First-principles data

H interstitial close to the Si(111)/Si3N4 interface, 0.6 Å into the amorphous Si3N4 from interface 1, bonded to 1 N at charge +1, bonded to 1 Si at charge -1, Fermi level at the VBM of Si, against H2 molecules by r2SCAN (remark: one site in one model; not checked against measurements) -> E^f (q = -1) 1.37 eV
Sc/W co-doped tetragonal ZrO2 (P42/nmc) with 6.25% Sc and 3.12% W on the cation sites, stress-free, one quasi-random Zr29Sc2WO64 cell by r2SCAN+rVV10 -> ECN of Sc 6.4, mean bond length around Sc 2.162 Å, ECN of Zr 6.7, mean bond length around Zr 2.154 Å, ECN of W 4.1, mean bond length around W 1.827 Å